Calculations on Rb₆I₅ (space group C2/m) with r2SCAN+rVV10 yield an interstitial electron count per f.u. of 0.50.

With r²SCAN, we obtain for La₁₂Fe₆Ga (space group Im3̄) an interstitial electron count per f.u. of 0.34.

Calculations on Cs₃AuBr (space group Ama2) with r2SCAN+rVV10 yield an interstitial electron count per f.u. of 0.05.

With r²SCAN, we obtain for La₅Sc₄Ag₄ (space group I4/m) an interstitial electron count per f.u. of 0.30.

Calculations on Ca₃MoN₃ (space group P6₃/m) with r²SCAN yield an interstitial electron count per f.u. of 0.09.

With r²SCAN, we obtain for Sc₃RhO (space group Cmcm) an interstitial electron count per f.u. of 0.13.

Calculations on YMg₈Zn₄ (space group I4/mmm) with r²SCAN yield an interstitial electron count per f.u. of 0.78.

Calculations on La₄AlGe (space group F4̄3m) with r²SCAN yield an interstitial electron count per f.u. of 0.06.